{"formula": "C9H21P", "sg": "P-1", "case": "self-trapped electron", "xc": "r2SCAN+rVV10", "remark": "no self-trapped carrier was found", "self-trapping energy [eV]": 0.00}
{"formula": "clinobarylite (BaBe2Si2O7)", "case": "electron self-trapping", "xc": "r2SCAN", "self-trapping energy [eV]": 0.62, "Ec − Et [eV]": 3.40, "lattice deformation energy [eV]": 2.78, "hopping barrier [eV]": 0.62}
{"formula": "BaMgF4", "sg": "Cmc21", "case": "electron self-trapping", "xc": "r2SCAN", "self-trapping energy [eV]": 0.46, "Ec − Et [eV]": 3.64, "lattice deformation energy [eV]": 3.18}
{"formula": "Sr3Mg2Cu2As4", "sg": "P-3m1", "case": "self-trapped hole", "xc": "r2SCAN", "remark": "no self-trapped carrier was found", "self-trapping energy [eV]": 0.00}
{"formula": "Cu2MoO4", "sg": "Fddd", "case": "electron self-trapping", "xc": "r2SCAN", "self-trapping energy [eV]": 0.21, "Ec − Et [eV]": 0.75, "lattice deformation energy [eV]": 0.54, "hopping barrier [eV]": 0.14}
{"formula": "ordered BeGeAs0.5P1.5", "sg": "C2", "case": "electron self-trapping", "xc": "r2SCAN", "remark": "no self-trapped carrier was found", "self-trapping energy [eV]": 0.00}
{"formula": "gamma-WO3", "case": "electron self-trapping", "xc": "r2SCAN", "remark": "no self-trapped carrier was found", "self-trapping energy [eV]": 0.00}
{"formula": "KF·2H2O", "sg": "Pmc21", "case": "hole trapped by its own lattice distortion", "xc": "r2SCAN+rVV10", "self-trapping energy [eV]": 1.61, "Et − Ev [eV]": 3.65, "lattice deformation energy [eV]": 2.04, "hopping barrier [eV]": 0.13}
{"formula": "Cd3TeS2", "sg": "Fdd2", "case": "self-trapped hole", "xc": "r2SCAN+rVV10", "remark": "no self-trapped carrier was found", "self-trapping energy [eV]": 0.00}
{"formula": "MgZn2O3", "sg": "Imm2", "case": "electron self-trapping", "xc": "r2SCAN", "remark": "no self-trapped carrier was found", "self-trapping energy [eV]": 0.00}
{"formula": "TmPtSb", "sg": "F-43m", "case": "electron self-trapping", "xc": "r2SCAN", "remark": "no self-trapped carrier was found", "self-trapping energy [eV]": 0.00}
{"formula": "GaTeCl", "sg": "Pnnm", "case": "hole trapped by its own lattice distortion", "xc": "r2SCAN+rVV10", "remark": "no self-trapped carrier was found", "self-trapping energy [eV]": 0.00}
{"formula": "Na2PtH6", "sg": "Fm-3m", "case": "electron self-trapping", "xc": "r2SCAN", "remark": "no self-trapped carrier was found", "self-trapping energy [eV]": 0.00}
{"formula": "CuCdGaS3", "sg": "Cm", "case": "electron self-trapping", "xc": "r2SCAN", "remark": "no self-trapped carrier was found", "self-trapping energy [eV]": 0.00}
{"formula": "tetragonal Sr2MgMoO6", "case": "hole trapped by its own lattice distortion", "xc": "r2SCAN", "self-trapping energy [eV]": 0.55, "Et − Ev [eV]": 1.76, "lattice deformation energy [eV]": 1.21, "hopping barrier [eV]": 0.28}
{"formula": "Ag5(PO4)Se", "sg": "P4/nmm", "case": "self-trapped electron", "xc": "r2SCAN", "remark": "no self-trapped carrier was found", "self-trapping energy [eV]": 0.00}